LaIrIn in P-62m; PBE; magnetic moment: 0.00 μB per atom
hexagonal SrCaAu2Si2 in P-6m2; r2SCAN; volume: 21.7 A^3/atom
monoclinic Ca5V2N6 in C2/m; r²SCAN+rVV10; ρ_calc: 3.38 g cm⁻³; energy above the convex hull of competing phases: 39 meV/atom; cohesive energy Ec: 5.17 eV/atom
tetragonal CaLaMnO4 in P4/nmm; r²SCAN+U+rVV10; volume: 12.8 A^3/atom
CsTlBaTe3 in Cmcm; PBE; volume: 47.7 A^3/atom
Ni2FeOF5 in P-421m; r²SCAN+U; formation energy: -2.22 eV/atom
monoclinic Rb2UBr6 in C2/m; r²SCAN+rVV10; volume: 35.6 A^3/atom
cubic ThPb in P2_13; r2SCAN; max. atomic moment: 0.20 μB; spontaneous magnetization: 0.07 T; unsigned degree of spin polarisation at EF: 3 %; FM stabilisation energy against the most favourable competing order: 9 meV per magnetic atom
cubic SrTiO3 in Pm-3m; r²SCANh; magnetic moment: 0.00 μB per atom
rhombohedral LiMo2S4F in R-3m; r2SCAN; volume: 17.1 A^3/atom
orthorhombic CsI in Cmcm; PBE; magnetic moment: 0.00 μB per atom
K3CrS4 in P-421c; r2SCAN; max. atomic moment: 1.08 μB; spontaneous magnetization: 0.05 T; unsigned degree of spin polarisation at EF: 100 %; FM stabilisation energy against the most favourable competing order: 0.0 meV per magnetic atom